Al<sub>2</sub>ZnHf (Cmmm, orthorhombic) by HSE03+SOC => theoretical band-gap energy 0.0 eV
LaCo2BGe (I4mm) by DFT-r2SCAN => average DOS within approximately ±0.2 eV of the Fermi level 0.532 states/eV per atom, direction-averaged Drude plasma frequency 3.259 eV, Drude ħω_p (ab-plane component) 2.628 eV, ħω_p,c 4.248 eV, direction-averaged ρλ 16.46 10⁻¹⁶ Ω m², basal-plane ρλ 24.14 10⁻¹⁶ Ω m²
Cd3Hg2Zn3S8 (P3m1) by Stillinger-Weber (force field) (remark: without LO-TO splitting) => top zone-centre optical mode 445 cm-1
Cd5MgSe3Te3 (P3m1) by DFT-HSE06 (remark: doubtful: it includes the strain energy of another functional's geometry) => formation energy -0.7 eV atom⁻¹
PbHgCuAgTe<sub>4</sub> (I-4, tetragonal) by DFT-r2SCAN (remark: without LO-TO splitting) => top zone-centre optical mode 163 cm-1
SnPb<sub>7</sub>Se<sub>8</sub> (P4/mmm, tetragonal) by PET-OMat-S (machine-learned potential) => modulus of rigidity (Hill average) 22.46 GPa, polycrystalline Young's modulus (Hill) 57.36 GPa, C<sub>11</sub> 107.0 GPa, C<sub>12</sub> 10.64 GPa, C<sub>13</sub> 10.65 GPa, C<sub>33</sub> 107.4 GPa
Mn<sub>2</sub>NiSr (R3m, rhombohedral) by DFT (LDA) (remark: not the ground state) => theoretical band-gap energy 0.0 eV
zirconium monogermanide (P6<sub>3</sub>/mmc, hexagonal) by DFT-PBEsol => average DOS within approximately ±0.2 eV of the Fermi level 0.395 states/eV per atom, Fermi velocity averaged over the Fermi surface 4.391 10⁵ m/s, direction-averaged Drude plasma frequency 3.224 eV, Drude ħω_p (ab-plane component) 3.092 eV, ħω_p,c 3.472 eV, direction-averaged ρλ 24.45 10⁻¹⁶ Ω m²
Hf3Se2Te4 (P-3m1) by rVV10 => C<sub>33</sub> 42.56 GPa, C<sub>44</sub> 12.54 GPa, ν<sub>VRH</sub> 0.234
PdRb<sub>2</sub>H<sub>6</sub> (Fm-3m, cubic), -1.6% uniaxial strain along [110] by DFT-r2SCAN => E<sub>strained</sub> − E<sub>unstrained</sub> 0.273 meV atom⁻¹, σ (uniaxial, tension positive) -0.320 GPa
Mo<sub>5</sub>La (P4/mmm, tetragonal) by DFT-HSE06 => formation energy 0.4 eV atom⁻¹
MoHfS<sub>3</sub>Te (P3m1, trigonal) by MS2 (remark: doubtful: the cells may be in different spin or electronic states, so their differences needn't come from the stated change) => average DOS within approximately ±0.2 eV of the Fermi level 0.584 states/eV per atom
MgNiO2 (Pmmm), -4.5% uniaxial strain along [001], other dimensions held by DFT-HSE06 => theoretical band-gap energy 4.7 eV
hexagonal zinc selenide by GW (G0W0 from HSE06) => theoretical band-gap energy 3.0 eV; vs lab value: band gap 2.8 eV (wurtzite)
InAl6Sb3As4 (C2/m), at 4 GPa by DFT (LDA) => average DOS within approximately ±0.4 eV of the Fermi level 0.348 states/eV per atom
PdAgMn<sub>4</sub>Nb<sub>6</sub> (I4/mmm, tetragonal) by DFT-PBEsol => average DOS within approximately ±0.4 eV of the Fermi level 0.734 states/eV per atom, modulus of rigidity (Hill average) 75.34 GPa, polycrystalline Young's modulus (Hill) 201.4 GPa, max. Γ phonon freq. (computed cell) 301.7 cm-1, ΔE<sub>mix</sub> vs. P4/mmm Nb<sub>3</sub>Mn<sub>2</sub>Pd and P4/mmm Nb<sub>3</sub>Mn<sub>2</sub>Ag 4.165 meV atom⁻¹, ν<sub>VRH</sub> 0.337